DFT results

formula, space group, theory, result
Li4PtHfO6, #5, r²SCAN, electron effective mass 2.60 mₑ
CaY3Ti4O12, P1, r2SCAN+U shifted to the HSE06 gap, "long-wavelength limit of the optical refractive index n_∞ 2.29; electronic part of the relative permittivity (ε_el) 5.23; refractive index at 589 nm 1.76; long-wavelength birefringence 0.101; 589 nm birefringence 1.064; E_onset (direct absorption, α = 1/μm) 1.78 eV"
Ba2IrS, #11, r2SCAN+rVV10, average volume per atom 31.0 Å³ per atom
Pt5TlAs, #123, r²SCAN, imaginary part of the interband dielectric function at 0.5 eV 12; imaginary part of the interband dielectric function at 0.75 eV 25; imaginary part of the interband dielectric function at 1 eV 51; imaginary part of the interband dielectric function at 1.25 eV 54; imaginary part of the interband dielectric function at 1.5 eV 39; imaginary part of the interband dielectric function at 2 eV 34